DFT results

chalcopyrite MgGeP2 by WC => calculated max. energy gap near E_F 1.297 eV, calculated HOMO-LUMO gap 1.297 eV; vs expt.: MgGeP2 (sphalerite, F-43m): band gap 2.0 eV
Zr4N5 in #87, (100) surface plane, t_film = 14.4 Å by MS0 => density of states N(E) averaged over approximately E_F ± 0.2 eV 0.169 states/eV per atom
CuSnO3 in #51 by PBEsol+DMFT => maximum dynamically screened moment of a d shell in the paramagnetic state 0.922 μB, highest instantaneous on-site magnetic moment of the d electrons 0.969 μB
Pu5Os3 in #15, Ti dopant on a Pu site (6-fold site), site fraction 1/20 by optPBE-vdW => density of states N(E) averaged over approximately E_F ± 0.4 eV 2.694 states/eV per atom, spin polarization around the Fermi energy 73.38 %, total spin magnetic moment of the cell 90.92 μB, maximum local spin moment 4.949 μB
Hf2Ta4NbC7 in #107, B dopant on a C site (site 7 of 7), doped with 14.3% boron by vdW-DF-cx => density of states N(E) averaged over approximately E_F ± 0.4 eV 0.299 states/eV per atom
Cu6GaGe in #25 by r2SCAN => density of states N(E) averaged over approximately E_F ± 0.4 eV 0.290 states/eV per atom
BaNbRhAs2 in #119, (100) surface plane, t_film = 10.2 Å by r2SCAN => surface energy γ 1.25 J m⁻²
Nb3Ir5 in #38 by PBEsol => density of states N(E) averaged over approximately E_F ± 0.4 eV 0.670 states/eV per atom, G_H 153.5 GPa, VRH Young's modulus 394.1 GPa, maximum zone-centre phonon frequency ω_max of the modelled cell 276.8 cm^-1, isotropic Poisson ratio (VRH) 0.284, longitudinal wave velocity of the polycrystalline aggregate 5.465 km s⁻¹
Nb2CuSn in #123, neutral Cu vacancy, vs. pure elements, 32 atoms/cell by r2SCAN => defect formation energy 1.71 eV
Hf2VC3 in #164, (10-10) surface plane, t_film = 10.9 Å by PBEsol => work function φ 3.32 eV
Sr3TiAl2O9 in #164, neutral O vacancy (next to 2 Al), vs. pure elements, 45 atoms/cell by HSE06 (remark: doubtful: it includes the strain energy of another functional's geometry) => defect formation energy -1.90 eV
Fe3Co3Ga2 in #47, neutral Co on the Ga site, 32 atoms/cell by N12 => density of states N(E) averaged over approximately E_F ± 0.4 eV 0.855 states/eV per atom, spin polarization around the Fermi energy -37.28 %, total spin magnetic moment of the cell 42.99 μB, maximum local spin moment 2.598 μB
Pd2Se3, neutral Pd vacancy in a sheet, 20 atoms/cell by r2SCAN (remark: doubtful) => total spin magnetic moment of the cell 0.444 μB, maximum local spin moment 0.058 μB
MoBiO4 in #30 by LDA => density of states N(E) averaged over approximately E_F ± 0.4 eV 0.417 states/eV per atom, spin polarization around the Fermi energy 17.74 %, maximum local spin moment 0.705 μB
WMoGe2Si2 in Amm2, (010) surface, 4.6 Å film by r2SCAN => work function φ 4.44 eV
Bi2Si3O9 in #176, Lu dopant on a Bi site, site fraction 1/4 by r2SCAN => energy of substitution -5.72 eV
TiCoAl in #63, (001) surface plane, t_film = 10.0 Å by r2SCAN => density of states N(E) averaged over approximately E_F ± 0.2 eV 0.791 states/eV per atom
Ba2SrIn2As4 in C2/m by r2SCAN => formation enthalpy -1.06 eV atom⁻¹
Sb4Te2Se in #12, Br dopant on a Te site (site 1 of 2), site fraction 1/12 by r2SCAN+D3(BJ) => calculated HOMO-LUMO gap 0.000 eV
MgCd3Zn2Te6 in Cm by HSE06 => average bond length from Te to its 4 closest atoms 2.776 Å
W4Mo4Cr in #69, (001) surface plane, t_film = 13.2 Å by r2SCAN => surface energy γ 3.16 J m⁻²
Ga3BNP3 in #38 by HSE06 => calculated max. energy gap near E_F 0.531 eV, calculated HOMO-LUMO gap 0.531 eV
Ta7Nb in #139, (100) surface plane, t_film = 7.0 Å by r2SCAN => calculated bandgap 0.00 eV
Fr2KRuF6 in #225, neutral K on the Fr site, 30 atoms/cell by PBEsol => density of states N(E) averaged over approximately E_F ± 0.4 eV 0.459 states/eV per atom, spin polarization around the Fermi energy -82.72 %, total spin magnetic moment of the cell 3 μB, maximum local spin moment 0.691 μB
ScPd2In7 in #139, (100) surface plane, t_film = 9.0 Å by r2SCAN+SOC (remark: doubtful: it includes the strain energy of another functional's geometry) => surface energy γ 0.87 J m⁻²
MnRuCoGa in #216, Al dopant on a Ga site, site fraction 1/8 by PBEsol => density of states N(E) averaged over approximately E_F ± 0.4 eV 0.746 states/eV per atom, spin polarization around the Fermi energy 75.86 %, total spin magnetic moment of the cell 24.51 μB, maximum local spin moment 2.692 μB
CaY2GaO in #123 by PBEsol => bulk modulus B 81 GPa
Ti3IrRh2 in #123 by HSE06 => density of states N(E) averaged over approximately E_F ± 0.2 eV 0.647 states/eV per atom
AgNCO in P21/m, Co substituting for Ag, 1 in 8 by r2SCAN => total spin magnetic moment of the cell 2 μB, maximum local spin moment 1.815 μB
YTaN2 in Pnma, (010) surface, 4.8 Å film by r2SCAN+SOC => calculated bandgap 0.00 eV
ScPtGe in #62, (001) surface plane, t_film = 14.8 Å by r2SCAN => calculated bandgap 0.00 eV
Ti2MoPd in #123, Hf dopant on a Mo site, site fraction 1/8 by MS0 (remark: doubtful: it includes the strain energy of another functional's geometry) => energy of substitution 0.77 eV